Calculated properties

| Crystal | System | Method | Remark | Result |
|---|---|---|---|---|
| the reaction Ir(acac)(CO)2* + O* → Ir(CH3C(O)CC(CH3)O)(CO)2* + OH* on Ir(111) precovered with 7.4 O per nm² | 1.61 nm² cell, acac: acetylacetonate | harmonic transition-state theory on rev-vdW-DF2 | this method missed its lab check on clean surfaces' barriers; may be too fast, as any rise to the separated fragments isn't counted | base-10 logarithm of the per-site forward rate constant in s⁻¹ at 200 °C and unit coverages -4.6; base-10 logarithm of the per-site forward rate constant in s⁻¹ at 300 °C and unit coverages -1.8; base-10 logarithm of the per-site forward rate constant in s⁻¹ at 400 °C and unit coverages 0.2 |
| elementary step *Hf(NH) → *HfN + *H over Hf/N-terminated HfN(100) | - | harmonic transition-state theory on r2SCAN+rVV10//rev-vdW-DF2 | the same calculation in rev-vdW-DF2 missed its lab check on barriers; the program warned about an electronic state; the barrier may be too low, as DFT didn't follow the whole path | log10 k<sub>f</sub>(200 °C) in s⁻¹ 4.0; log10 k<sub>f</sub>(300 °C) in s⁻¹ 5.4; log10 k<sub>f</sub>(400 °C) in s⁻¹ 6.4; log10 k<sub>b</sub> (s⁻¹ per site, unit coverages) at 300 °C 3.5 |
| bond scission of adsorbed CHCHO that gives CHCO* and H* on molybdenum (111) | - | harmonic transition-state theory on optB88-vdW//rev-vdW-DF2 | the same calculation in rev-vdW-DF2 missed its lab check on barriers | log10 k<sub>f</sub>(200 °C) in s⁻¹ 6.8; log10 k<sub>f</sub>(300 °C) in s⁻¹ 7.8; log10 k<sub>f</sub>(400 °C) in s⁻¹ 8.5; log10 k<sub>b</sub> (s⁻¹ per site, unit coverages) at 300 °C 4.2 |
| elementary step CH<sub>3</sub>CH<sub>2</sub>C* + * → CH<sub>3</sub>CHC* + H* on Al<sub>3</sub>Ta(110) with Al termination | - | harmonic transition-state theory on rev-vdW-DF2 | this method missed its lab check on barriers | log10 k<sub>f</sub>(200 °C) in s⁻¹ 2.4; log10 k<sub>f</sub>(300 °C) in s⁻¹ 4.2; log10 k<sub>f</sub>(400 °C) in s⁻¹ 5.4; log10 k<sub>b</sub> (s⁻¹ per site, unit coverages) at 300 °C 7.1 |
| dissociation of adsorbed BH into adsorbed B and H on W(110) | - | harmonic transition-state theory on rev-vdW-DF2 | this method missed its lab check on barriers | log10 k<sub>f</sub>(200 °C) in s⁻¹ 7.6; log10 k<sub>f</sub>(300 °C) in s⁻¹ 8.5; log10 k<sub>f</sub>(400 °C) in s⁻¹ 9.1; log10 k<sub>b</sub> (s⁻¹ per site, unit coverages) at 300 °C 8.7 |
| reaction EtCpH* → (EtCp)* + H* on Ni/Si-terminated NiSi(010) (axes b < a < c) | EtCpH: 1-ethylcyclopentadiene | harmonic transition-state theory on optB88-vdW//rev-vdW-DF2 | the same calculation in rev-vdW-DF2 missed its lab check on barriers | log10 k<sub>f</sub>(200 °C) in s⁻¹ 4.8; log10 k<sub>f</sub>(300 °C) in s⁻¹ 6.4; log10 k<sub>f</sub>(400 °C) in s⁻¹ 7.5; log10 k<sub>b</sub> (s⁻¹ per site, unit coverages) at 300 °C 6.2; log10 of the probability of reaction per surface impingement from the gas at 300 °C 0.0 |
| reaction Rh(Cp)* → Rh* + (Cp)* on Rh(111) precovered with 7.9 CO per nm² | in-plane cell area 1.01 nm² | harmonic transition-state theory on RPBE//rev-vdW-DF2 | a lower path may have been missed; DFT didn't follow the whole path | log10 k<sub>f</sub>(200 °C) in s⁻¹ -18.4; log10 k<sub>f</sub>(300 °C) in s⁻¹ -13.2; log10 k<sub>f</sub>(400 °C) in s⁻¹ -9.6; log10 k<sub>b</sub> (s⁻¹ per site, unit coverages) at 300 °C 2.7 |
| bond scission of adsorbed C<sub>2</sub>H<sub>4</sub> that gives CH<sub>2</sub>CH* and H* on ruthenium (0001) | - | harmonic transition-state theory on rev-vdW-DF2 | this method missed its lab check on barriers | log10 k<sub>f</sub>(200 °C) in s⁻¹ 11.2; log10 k<sub>f</sub>(300 °C) in s⁻¹ 11.6; log10 k<sub>f</sub>(400 °C) in s⁻¹ 11.8; log10 k<sub>b</sub> (s⁻¹ per site, unit coverages) at 300 °C 7.9; log10 of the probability of reaction per surface impingement from the gas at 300 °C 0.0 |